First-principles data

| Crystal | Space group | System | Theory | Remark | Defect density required to reduce the lattice thermal conductivity by 10% at 300 K [cm^-3] | Defect density required to reduce the lattice thermal conductivity by 50% at 300 K [cm^-3] |
|---|---|---|---|---|---|---|
| alpha-Al2O3 | - | point defect P_Al, off-site P, q = -2, direction-averaged, carrier scattering not included | PBEsol (partly with r2SCAN force constants) + T-matrix and Boltzmann transport | the same calculation in r2SCAN missed its lab check on dopants that give free carriers; the defect's scattering is probably a little low | 2.1e+19 | 3.2e+20 |
| 4H-SiC | P63mc | V on Si's site, 4H polytype, quasi-cubic (k) Si site, charge -1, 2 unpaired electrons, no free-carrier scattering, averaged over directions | r2SCAN + T-matrix and Boltzmann transport | this method missed its lab check on dopants that give free carriers; the defect's scattering is probably a little low; leaves out scattering by the defect's spin or reorientation | 4.7e+18 | 1.1e+20 |